DFT results

DFT-HSE06 predicts that Be2(NH3)B4N4F4 (R3) (remark: or more) has a largest principal hole effective mass (HSE06) of 50 m₀.
DFT-HSE06 gives HfNbWO6(AsO4) (P2) (carriers: holes) (remark: or more) a largest principal hole effective mass (HSE06) of 50 m₀.
DFT-HSE06 predicts that Zn5Ga5SbAs4S5 (Pmm2) (carriers: holes) (remark: or more) has a largest principal hole effective mass (HSE06) of 50 m₀.
DFT-HSE06 gives BeCN2 (Amm2) (remark: or more) a largest principal hole effective mass (HSE06) of 50 m₀.